LAK on r²SCAN geometries run on non-crystalline In–Ga–Zn oxide with [In]:[Ga]:[Zn] = 5:1:3, O atom (bonded to 3 In and 1 Zn; to 4 In without the defect; 2.65 Å from the defect) at an O vacancy holding one H (charge -1; as H on metal; the missing O was bonded to 2 In and 2 Zn; nearest metals Zn at 1.7 Å, Zn at 2.0 Å, In at 2.3 Å, In at 2.4 Å and Ga at 3.5 Å) (remark: such values missed their lab check; a learned potential made the glass; it may ionize in a larger cell; metals trap two of the electrons, and in HSE06 such forms are almost never as stable as charge +1) finished: ¹⁷O quadrupolar coupling constant C_Q = -3.00 MHz
harmonic transition-state theory on r²SCAN+rVV10//rev-vdW-DF2 run on surface reaction Ru(cyclo[C(CH2CH2)CHCHCHCH])(ads) → Ru(ads) + cyclo[C(CH2CH2)CHCHCHCH](ads) on RuAl(110) (Al/Ru termination) (remark: the same calculation in rev-vdW-DF2 missed its lab check on barriers; the saddle has no imaginary mode on a rigid slab; a much lower path may exist; DFT didn't follow the whole path; the slab's lower magnetic state isn't used) finished: log10 of the forward rate coefficient in s⁻¹ at 200 °C = -4.8, log10 of the forward rate coefficient in s⁻¹ at 300 °C = -1.6, log10 of the forward rate coefficient in s⁻¹ at 400 °C = 0.6, log10 k_b (s⁻¹ per site, unit coverages) at 300 °C = 4.9
r²SCAN on HSE06 geometries run on rutile SnO2 (space group P42/mnm), Sb on Sn's site next to a vacancy of Sn, charge -2, spin 1/2, about C1 symmetry, nucleus: O with 3 Sn at 2.07 to 2.09 Å, 2.62 Å from the atom with the most spin (remark: not fully relaxed) finished: oxygen-17 quadrupole coupling constant (QCC) = 5.21 MHz, spin density integrated over the atom's Voronoi cell = 0.088 electrons
rev-vdW-DF2 run on elementary step CH3OH* + * → CH3O* + H* on Ir(100) (remark: not checked against measurements) finished: energy of reaction with all species adsorbed separately = -0.47 eV
DFT (r2SCAN) run on zinc-blende ZnSe (space group F-43m), Ti on Zn's site, net spin 1 μB at charge +1 and 2 μB at charge 0 (remark: this method missed its lab check) finished: donor level (0/+1) above E_v = 1.14 eV, donor level (0/+1) below E_c = 0.74 eV; vs measured: ZnSe (F-43m): defect level above the valence band = 1.75 eV (for Ti, donor (0/+), substitutional on cation site)
HSE06-D3(BJ) on r²SCAN+rVV10 geometries run on one Si atom on free-standing h-BN monolayer with a V_2 divacancy (remark: barely checked against measurements) finished: atomic binding energy at the strongest binding site (free-atom reference, exothermic positive) = 9.57 eV
rev-vdW-DF2 run on solid Ga2(C5H4N)2(Me)4 (C5H4N has SMILES [c-]1ccccn1), molecular crystal, space group C2/c, 4 formula units per primitive cell, an ordered model of a disordered crystal finished: Ga-C bond length (avg.) = 2.003 Å, Ga-N bond length (avg.) = 2.053 Å, closest intermolecular C···C contact = 3.24 Å, shortest intermolecular C···H distance = 2.74 Å, closest intermolecular H···H contact = 2.21 Å, shortest intermolecular Ga···C distance = 4.16 Å
LAK on r²SCAN geometries run on a-In-Zn-O (cation ratio In:Zn = 2:1), O atom (bonded to 4 In at 2.04 to 2.35 Å), defect-free, melt-quenched sample 8 (remark: such values missed their lab check; a learned potential made the glass) finished: ¹⁷O quadrupolar coupling constant C_Q = -1.70 MHz
DD-r²SCAN run on β-Si3N4, C-for-N substitution next to a vacancy on the N sublattice, N sites with 3 Si ligands, mean bond length 1.73 Å, and 3 Si ligands, mean bond length 1.74 Å, net spin moment 0 μB when the charge is 0 and 1 μB when it is -1 (remark: one vibration describes it poorly; such barriers missed their lab check, and real ones can be far lower) finished: Marcus electron-capture barrier, q = 0 = 0.36 eV, hole capture barrier from Marcus theory (initial charge state -1) = 1.18 eV
r²SCAN+rVV10//rev-vdW-DF2 run on Cu(acac)2 adsorbed on Al-terminated θ-CuAl2(001) precovered with 10.9 O per nm², 1.83 nm² cell, acac: acetylacetonate (remark: the same calculation in rev-vdW-DF2 missed its lab check on clean surfaces; the surface itself rearranges; the layer rearranges into a lower form than its reference; an adsorbed state may be short-lived; it may split as it lands; the layer has a lower arrangement that the search missed; the clean surface was searched harder than the layer; it binds differently on the clean surface) finished: change in adsorbate binding energy from the clean surface (positive = weakened, negative = strengthened) = 0.14 eV
HSE06-D3(BJ)//r²SCAN+rVV10 run on α-cristobalite SiO2(101) surface with a single-silanol density of 4.9 nm⁻², reaction O-GaMe2* + O3 → O-GaMe(OOOMe)* (oxidant's insertion; following O-H* + GaMe3 → O-GaMe2* + CH4; the grafted Ga is bonded to one O and one OH of the surface), 1.63 nm² supercell (remark: not checked against measurements; a higher saddle may lie on the way; a lower path may exist; one determinant describes ozone poorly; the saddle covers only a later part of the step; the saddle covers only part of the step; the saddle may be that of another motion) finished: E_a,rev = 2.56 eV
PBEsol ΔSCF on r²SCAN geometries run on amorphous Al2O3 film with Mo(110) top and bottom electrodes and 6.2 × 10¹⁴ cm⁻² of extra oxygen, added C atom (bonded to 1 Al at 1.89 Å and 4 Mo at 2.01 to 2.34 Å; 0.9 Å outside the electrode's outer plane) at C on O's site (0.9 Å outside the electrode's outer plane) in a stack (remark: atoms' shifts narrowly missed their lab check; one small model of the interface; the stack has a lower, rebuilt form; includes a wider rearrangement of the stack; atoms move off their sites; the oxide's binding energies are probably too high) finished: C 1s XPS peak position in binding energy (E_F = 0, calibrated to one measured peak) = 282.53 eV